{"compound": "a-GaZnO (Ga:Zn = 1:5)", "system": "O atom (bonded to 1 Ga and 3 Zn; 3.39 Å from the defect) at an O vacancy (charge +2; the missing O was bonded to 1 Ga and 3 Zn; nearest metals Zn at 2.3 Å, Zn at 2.4 Å, Zn at 2.5 Å, Ga at 3.1 Å and Zn at 3.4 Å)", "method": "r2SCAN meta-GGA", "remark": "not checked against measurements; a learned potential made the glass; includes a lasting rearrangement of the glass; without the cell's charged background, about 0.2 eV higher per unit of positive charge; with the core hole its sign may differ", "initial-state O 1s binding-energy shift (relative to its element's mean in the defect-free film) [eV]": 0.91, "initial-state O 1s binding-energy shift (relative to the same atom without the defect) [eV]": 0.30}
{"compound": "isolated Al adatom on Cu(111) under 3% biaxial tensile strain", "method": "r²SCAN+rVV10", "distance to the nearest Cu atom (at its lowest site) [Å]": 2.40, "height above the clean surface's outermost atom (at its lowest site) [Å]": 1.83, "Bader charge (at its lowest site) [e]": 0.86, "magnitude of its Hirshfeld spin moment (at its lowest site) [μB]": 0.00, "energy in the hcp hollow less that in the fcc hollow [eV]": 0.015}
{"compound": "α-cristobalite SiO2(101) surface with 4.9 single silanol groups/nm²", "system": "reaction O-AlMe(OiPr)* + OH → O-Al(OiPr)(CH2)* + H2O (hydrogen abstraction by a radical; following O-H* + AlMe2(OiPr) → O-AlMe(OiPr)* + CH4; the grafted Al is bonded to one O and one OH of the surface), cell area 1.63 nm²", "method": "rev-vdW-DF2//r²SCAN+rVV10", "remark": "not checked against measurements", "reaction energy (from the separated reactants to the separated products) [eV]": -0.84, "reaction energy (from the separated reactants to the adsorbed products, before desorption) [eV]": -1.74, "desorption energy of the gaseous product [eV]": 0.90}
{"compound": "Ir(cyclo[C(CH2)CHCHCHCH])/Ir(211) with a preadsorbed O coverage of 3.7 atoms nm⁻²", "system": "supercell area of 1.09 nm²", "method": "rev-vdW-DF2", "shortest bond from adsorbate Ir to surface Ir [Å]": 2.61, "shortest bond from adsorbate C to surface Ir [Å]": 2.17, "longest Ir-C bond length within the adsorbate [Å]": 2.24, "longest C-C bond length within the adsorbate [Å]": 1.47}
{"compound": "an adatom of Co on free-standing monolayer 1T-HfS2", "method": "rev-vdW-DF2", "remark": "a shallow level, mostly set by the cell's size; depends on the cell's size; such values missed their lab check", "transition level above valence band (+1/0) [eV]": 0.62, "transition level below conduction band (+1/0) [eV]": 0.61, "transition level relative to the vacuum level (+1/0) [eV]": -5.90}
{"compound": "gaseous RuBr3", "system": "name: ruthenium tribromide", "method": "G0W0@ωB97X-D3(BJ)//ωB97X-D3(BJ)", "remark": "not checked against measurements", "binding energy of occupied level 7 (counted from the highest, with levels of like energy grouped) [eV]": 10.8, "binding energy of occupied level 8 (counted from the highest, with levels of like energy grouped) [eV]": 11.2, "binding energy of occupied level 9 (counted from the highest, with levels of like energy grouped) [eV]": 11.5, "binding energy of occupied level 10 (counted from the highest, with levels of like energy grouped) [eV]": 11.6, "binding energy of occupied level 11 (counted from the highest, with levels of like energy grouped) [eV]": 11.7, "binding energy of occupied level 12 (counted from the highest, with levels of like energy grouped) [eV]": 12.0}
{"compound": "RuCl4 + SiH(CH3)3 → RuHCl3 + SiCl(CH3)3 (gas-phase ligand exchange)", "method": "ωB97X-D3(BJ)", "remark": "a ground state's spin is unsure", "activation entropy at 298 K and 1 bar (from separated reactants, singlet path) [J/(mol K)]": -164.0, "zero-point contribution to the activation enthalpy (from separated reactants, singlet path) [kJ/mol]": 5.7}
{"compound": "Lu-doped monoclinic Hf0.5Zr0.5O2 (P21/c) with Lu on 6.25% of cation sites and charge-compensating vacancies on 1.56% of O sites", "system": "coherent with the (111) plane of the polar phase at +2% biaxial strain, in its own most stable orientation, one SQS supercell (Hf15Zr15Lu2O63)", "method": "DFT-LDA", "remark": "not checked against measurements", "energy relative to the polar Pca21 film [meV per formula unit]": -8.6}
{"compound": "nickel disilicide", "space_group": "Fm-3m, No. 225", "system": "CaF2 prototype, tensile axis ∥ [110], all other σij = 0", "method": "RPBE", "true tensile stress (at 1% tensile strain) [GPa]": 1.19, "true tensile stress (at 2.5% tensile strain) [GPa]": 2.91, "true tensile stress (at 5% tensile strain) [GPa]": 5.41, "true tensile stress (at 7.5% tensile strain) [GPa]": 7.94, "true tensile stress (at 10% tensile strain) [GPa]": 10.6, "true tensile stress (at 12.5% tensile strain) [GPa]": 13.0}
{"compound": "monoclinic β polymorph of Ga2O3 (C2/m) with Ga-site Se doping (site fraction 4.17%, dopant density 1.6×10²¹/cm³)", "system": "ordered neutral dopants, site CN = 4 (O neighbors), undoped-host lattice (r2SCAN), site sym. m, w/o SOC", "method": "r2SCAN meta-GGA", "remark": "not checked against measurements; another form is close in energy, and other methods may prefer it", "calculated mean energy of the second-lowest minority-spin impurity band in the gap (above the valence band edge) [eV]": 3.12, "calculated bottom of the second-lowest minority-spin impurity band in the gap (above the valence band edge) [eV]": 3.07, "calculated top of the second-lowest minority-spin impurity band in the gap (above the valence band edge) [eV]": 3.15, "filling of the second-lowest minority-spin impurity band in the gap [%]": 0.0, "share on Se of the second-lowest minority-spin impurity band in the gap [%]": 53, "share on Se's neighbors of the second-lowest minority-spin impurity band in the gap [%]": 33}
{"compound": "elementary step BH2OC(CH3)(CHC(CH3)(O))(ads) → acac(ads) + BH2(ads) on the Ru(10-11) surface", "system": "acac: acetylacetonate", "method": "r²SCAN+rVV10//rev-vdW-DF2", "remark": "the same calculation in rev-vdW-DF2 missed its lab check; a lower, chelated state may have been missed", "activation barrier from the adsorbed reactant [eV]": 0.79}
{"compound": "a shorted capacitor of wurtzite Al0.67Sc0.33N (0001) on Pt(111) and under Hf-ended HfN(111)", "system": "8 cation planes thick, ordered alloy with zigzag chains of the rarer cation, fcc Pt and rock-salt HfN strained to fit the film, abrupt single-domain model, at the bottom electrode", "method": "PBEsol with a finer k-mesh on r²SCAN+rVV10 geometries", "remark": "the same calculation in r2SCAN+rVV10 missed its lab check; a band edge may be pinned at the Fermi level; includes any change in the interface's bonding", "change in the electron barrier on polarization switching (pointing away from the electrode minus toward it) [eV]": -0.57}
{"compound": "Pt(CH3)2(CO)2 + SiH2Cl2 → PtH(SiHCl2)(CH3)2(CO)2 (gas phase, oxidative addition)", "method": "transition-state theory with Eckart tunneling on r²SCAN-D4//ωB97X-D3(BJ)", "remark": "the same calculation in ωB97M-V missed its lab check on rates; may be far slower at low pressure", "log10 of the rate constant in cm³ molecule⁻¹ s⁻¹ (100 °C, high-pressure limit)": -26.0, "log10 of the rate constant in cm³ molecule⁻¹ s⁻¹ (200 °C, high-pressure limit)": -23.8, "log10 of the rate constant in cm³ molecule⁻¹ s⁻¹ (300 °C, high-pressure limit)": -22.3, "log10 of the rate constant in cm³ molecule⁻¹ s⁻¹ (400 °C, high-pressure limit)": -21.2}
{"compound": "a-InZnO (In:Zn = 1:5)", "system": "Zn atom (bonded to 4 O; to 5 O without the defect; 2.17 Å from the defect) at an O vacancy (charge 0; the missing O was bonded to 1 In and 3 Zn; nearest metals In at 2.1 Å, Zn at 2.2 Å, Zn at 2.5 Å, Zn at 2.7 Å and Zn at 3.1 Å)", "method": "r2SCAN meta-GGA", "remark": "such values missed their lab check; a learned potential made the glass; it may ionize in a larger cell", "quadrupole coupling C_Q of ⁶⁷Zn [MHz]": -17.6, "field-gradient asymmetry η": 0.60}
{"compound": "one Y adatom on free-standing monolayer h-BN with a Stone-Wales defect", "system": "relaxed adsorption geometry, approach from above, periodic sheet of 72 atoms", "method": "HSE06+rVV10 on r²SCAN+rVV10 geometries", "remark": "the atom heals the defect", "highest filled level relative to the vacuum (on the atom's side) [eV]": -3.60, "lowest empty level relative to the vacuum (on the atom's side) [eV]": -2.23}
{"compound": "sinoite (disilicon dinitride oxide)", "system": "F-for-O substitution (FO), spin state with total moment 0 μB for defect charge +1 and 1 μB for defect charge 0", "method": "r²SCAN + one-dimensional multiphonon theory with HSE06 coupling", "remark": "one charge is never the lowest (negative U); one vibration describes it poorly; other routes probably dominate; such values missed their lab check badly, and real capture can be far faster", "direct multiphonon capture cross-section at 300 K (hole capture at charge 0) [cm²]": 4e-22}